## pristine (101̄0) facet of Ru, ordered monolayer of the carboxylic acid C13H26O2 (R-COOH → RCOO* + ½ H2, R = dodecyl), 4.36 molecules per nm², 1 per cell
BEEF-vdW on rev-vdW-DF2 geometries results
remark: this kind of calculation missed its lab check; such changes were mostly too negative
change in work function on coating: -1.21 eV

## pristine (110) facet of Ta, ordered monolayer of the phosphonic acid C2H7O3P (R-PO(OH)2 → RPO3H* + ½ H2, R = ethyl), 4.35 molecules per nm², 1 per cell
rev-vdW-DF2 results
remark: this kind of calculation missed its lab check; such changes were mostly too negative
change in work function on coating: -2.57 eV

## bare α-Al₂O₃(11̄02) slab, ordered monolayer of the amine C8H19N (R-NH2 → RNH2*, R = octyl), 4.11 molecules per nm², 1 per cell
rev-vdW-DF2 results
remark: this kind of calculation missed its lab check; such changes were mostly too negative
change in work function on coating (the step in the vacuum level, with no band bending): -2.19 eV

## pristine (111) facet of Au, ordered monolayer of the alcohol C4H10O (R-OH → RO* + ½ H2, R = butyl), 3.92 molecules per nm², 2 per cell
r2SCAN+rVV10 on rev-vdW-DF2 geometries results
remark: this kind of calculation missed its lab check; such changes were mostly too negative; without the herringbone reconstruction
change in work function on coating: -0.90 eV

## bare MgO(100) surface, ordered monolayer of the amine C4H11N (R-NH2 → RNH2*, R = butyl), 4.55 molecules per nm², 2 per cell
optB88-vdW on rev-vdW-DF2 geometries results
remark: this kind of calculation missed its lab check; such changes were mostly too negative
change in work function on coating (the step in the vacuum level, with no band bending): -1.55 eV

## bare GaN(10-10), ordered monolayer of the carboxylic acid C9H18O2 (R-COOH → RCOO* + H*, R = octyl, H* on a surface anion), 2.43 molecules per nm², 2 per cell
r2SCAN+rVV10 on rev-vdW-DF2 geometries results
remark: this kind of calculation missed its lab check; such changes were mostly too negative
change in work function on coating (the step in the vacuum level, with no band bending): -1.16 eV

## pristine (110) facet of Cu, ordered monolayer of the amine C18H39N (R-NH2 → RNH2*, R = octadecyl), 4.46 molecules per nm², 2 per cell
BEEF-vdW on rev-vdW-DF2 geometries results
remark: this kind of calculation missed its lab check; such changes were mostly too negative; a thicker slab binds a little more weakly
change in work function on coating: -2.46 eV

## bare ZrN(100) surface, ordered monolayer of the amine C18H39N (R-NH2 → RNH2*, R = octadecyl), 4.77 molecules per nm², 1 per cell
rev-vdW-DF2 results
remark: this kind of calculation missed its lab check; such changes were mostly too negative; its size may be too small, as electrons can leak through the layer
change in work function on coating: -1.12 eV

## pristine (111) facet of Ag, ordered monolayer of the phosphonic acid C11H25O4P (R-PO(OH)2 → RPO3H* + ½ H2, R = 11-hydroxyundecyl), 4.63 molecules per nm², 1 per cell
r2SCAN+rVV10 on rev-vdW-DF2 geometries results
remark: this kind of calculation missed its lab check; such changes were mostly too negative
change in work function on coating: -0.24 eV

## bare TiC(100) surface, ordered monolayer of the phosphonic acid C6H7O3P (R-PO(OH)2 → RPO3H* + ½ H2, R = phenyl), 3.06 molecules per nm², 2 per cell
r2SCAN+rVV10 on rev-vdW-DF2 geometries results
remark: this kind of calculation missed its lab check; such changes were mostly too negative
change in work function on coating: -0.35 eV

## hydroxylated m-HfO₂(001), 7.6 bridging OH groups per nm², ordered monolayer of the silanetriol C8H20O3Si (O-H* + R-Si(OH)3 → O-Si(OH)2R* + H2O, R = octyl), 3.79 molecules per nm², 1 per cell
rev-vdW-DF2 results
remark: this kind of calculation missed its lab check; such changes were mostly too negative; the silanes aren't cross-linked
change in work function on coating (the step in the vacuum level, with no band bending): -0.59 eV

## bare rutile GeO2(110), ordered monolayer of the sulfonic acid C12H26O3S (R-SO3H → RSO3* + H*, R = dodecyl, H* on a surface anion), 4.2 molecules per nm², 3 per cell
rev-vdW-DF2 results
remark: this kind of calculation missed its lab check; sensitive to the slab's thickness; such changes were mostly too negative; not every molecule is bonded to the surface
change in work function on coating (the step in the vacuum level, with no band bending): -1.20 eV

## bare Ni(111), ordered monolayer of the alcohol C4H10O (R-OH → RO* + ½ H2, R = butyl), 4.81 molecules per nm², 1 per cell
rev-vdW-DF2 results
remark: this kind of calculation missed its lab check; such changes were mostly too negative
change in work function on coating: -2.22 eV

## pristine (0001) facet of Ti, ordered monolayer of the phosphonic acid C10H6F17O3P (R-PO(OH)2 → RPO3H* + ½ H2, R = 1H,1H,2H,2H-perfluorodecyl), 2.69 molecules per nm², 1 per cell
rev-vdW-DF2 results
remark: this kind of calculation missed its lab check; r2SCAN+rVV10's magnetism here may be an artefact; such changes were mostly too negative; a packing that reacted further is lower, so the layer may not last; without spin, though the layer may be magnetic
change in work function on coating: -0.92 eV

## bare RuAl(110) surface, ordered monolayer of the phosphonic acid C12H11O3P (R-PO(OH)2 → RPO3H* + ½ H2, R = biphenyl-4-yl), 3.99 molecules per nm², 2 per cell
optB88-vdW on rev-vdW-DF2 geometries results
remark: this kind of calculation missed its lab check; r2SCAN+rVV10's magnetism here may be an artefact; such changes were mostly too negative; noisy by about 0.05 eV
change in work function on coating: -2.21 eV

## bare NiAl(110), ordered monolayer of the sulfonic acid C8H18O3S (R-SO3H → RSO3* + ½ H2, R = octyl), 3.46 molecules per nm², 2 per cell
BEEF-vdW on rev-vdW-DF2 geometries results
remark: this kind of calculation missed its lab check; such changes were mostly too negative
change in work function on coating: -0.68 eV

## pristine (111) facet of Pt, ordered monolayer of the amine C6H7N (R-NH2 → RNH2*, R = phenyl), 3.75 molecules per nm², 1 per cell
rev-vdW-DF2 results
remark: this kind of calculation missed its lab check; such changes were mostly too negative
change in work function on coating: -2.68 eV

## bare TiN(100) surface, ordered monolayer of the sulfonic acid C6H6O3S (R-SO3H → RSO3* + ½ H2, R = phenyl), 3.74 molecules per nm², 1 per cell
optB88-vdW on rev-vdW-DF2 geometries results
remark: this kind of calculation missed its lab check; such changes were mostly too negative; noisy by about 0.05 eV
change in work function on coating: 0.48 eV

## pristine (111) facet of Ir, ordered monolayer of the alcohol C12H26O (R-OH → RO* + ½ H2, R = dodecyl), 3.93 molecules per nm², 1 per cell
rev-vdW-DF2 results
remark: this kind of calculation missed its lab check; such changes were mostly too negative
change in work function on coating: -1.29 eV

## bare WC(0001), ending in W, ordered monolayer of the carboxylic acid C7H6O2 (R-COOH → RCOO* + ½ H2, R = phenyl), 4.55 molecules per nm², 2 per cell
rev-vdW-DF2 results
remark: this kind of calculation missed its lab check; such changes were mostly too negative
change in work function on coating: -1.86 eV

## pristine (111) facet of Al, ordered monolayer of the phosphonic acid C8H19O3P (R-PO(OH)2 → RPO3H* + ½ H2, R = octyl), 3.63 molecules per nm², 1 per cell
BEEF-vdW on rev-vdW-DF2 geometries results
remark: this kind of calculation missed its lab check; such changes were mostly too negative; a thicker slab binds a little more weakly
change in work function on coating: -1.64 eV

## adsorbate-free hexagonal-phase La₂O₃(0001), ordered monolayer of the sulfonic acid C10H5F17O3S (R-SO3H → RSO3* + H*, R = 1H,1H,2H,2H-perfluorodecyl, H* on a surface anion), 3.74 molecules per nm², 2 per cell
rev-vdW-DF2 results
remark: this kind of calculation missed its lab check; such changes were mostly too negative; includes a rearrangement of the surface
change in work function on coating (the step in the vacuum level, with no band bending): 1.12 eV

## bare AlN(101̄0) surface, ordered monolayer of the amine C10H6F17N (R-NH2 → RNH2*, R = 1H,1H,2H,2H-perfluorodecyl), 2.59 molecules per nm², 2 per cell
r2SCAN+rVV10 on rev-vdW-DF2 geometries results
remark: this kind of calculation missed its lab check; such changes were mostly too negative; protons moved, so the layer isn't quite the equation's product
change in work function on coating (the step in the vacuum level, with no band bending): -0.52 eV

## adsorbate-free wurtzite-structure ZnO(101̄0), ordered monolayer of the phosphonic acid C6H6F9O3P (R-PO(OH)2 → RPO3H* + H*, R = 1H,1H,2H,2H-perfluorohexyl, H* on a surface anion), 2.98 molecules per nm², 1 per cell
optB88-vdW on rev-vdW-DF2 geometries results
remark: this kind of calculation missed its lab check; such changes were mostly too negative
change in work function on coating (the step in the vacuum level, with no band bending): 0.89 eV